The reaction [C6H6N]* + ZrCl4 → Cl* + [C6H6N]ZrCl3 at a full inhibitor layer of aniline (bound by aniline + OH* → C6H6N* + H2O; 4.2 per nm²), less one molecule per cell, on amorphous HfO2 with 6.7 OH per nm² (1.19 nm² cell) was studied in optB88-vdW//r2SCAN+rVV10 (remark: not checked against measurements; from a constrained structure, not a true saddle; one patch of a glass that a learned potential made; the constraint may raise the top; the products lie above the transition state), where its transition-state energy (relative to the separated reactants) equals -0.43 eV.
The reaction Si-H* + RuCp2 → Si-Ru(C5H5)* + CpH (RuCp2 = bis(cyclopentadienyl)ruthenium) on α-cristobalite SiO2(101) (Si-H coverage 4.9 nm⁻²) (1.63 nm² cell) was studied in rev-vdW-DF2//r2SCAN+rVV10 (remark: r2SCAN+rVV10 missed its lab check on barriers), where its activation barrier (from the adsorbed state) equals 2.32 eV and its transition-state energy (relative to the separated reactants) equals 1.90 eV.
Within transition-state theory on rev-vdW-DF2//r2SCAN+rVV10, the reaction [C3H5O]* + Ru(tmm)(CO)3 → [C3H5O]Ru(tmm)(CO)2* + CO (Ru(tmm)(CO)3 = tricarbonyl(trimethylenemethane)ruthenium) at a full inhibitor layer of acetone (bound by acetone → C3H5O* + ½ H2; 3.4 per nm²), less one molecule per cell, on clean TiN(100) (1.78 nm² cell, gas at 10 Pa) (remark: not checked against measurements; with estimated vibrations) is found to have a Arrhenius activation energy of the reaction from the adsorbed state (250 °C) of 1.47 eV, a log10 of the rate constant of the reaction from the adsorbed state in s⁻¹ (250 °C) of -1.1, a log10 of the reverse rate constant in s⁻¹ (250 °C) of 8.8 and a log10 of the reaction probability per collision (250 °C) of -14.2.